RbNaNpCl$_{6}$ (P$\bar{3}$1c, #163); r²SCAN+rVV10; theoretical energy band gap: 1.88 eV
Y2IrPd (Fm-3m); r²SCAN; 4d orbital population per Y atom (occupied states): 2.0; DOS-weighted average of E − E$_{F}$ over occupied Y 4d states: -2.77 eV; 5d orbital population per Ir atom (occupied states): 8.1; DOS-weighted average of E − E$_{F}$ over occupied Ir 5d states: -2.58 eV; 4d orbital population per Pd atom (occupied states): 9.3; DOS-weighted average of E − E$_{F}$ over occupied Pd 4d states: -3.45 eV